When ordered Zn₀.₅Hg₀.₅Te (space group No. 156) ((112̄0)-plane biaxial strain: +3%) is calculated with SevenNet-l3i5 (machine-learned potential), the lowest optical phonon at the zone centre (negative if imaginary) is 20.78 cm⁻¹.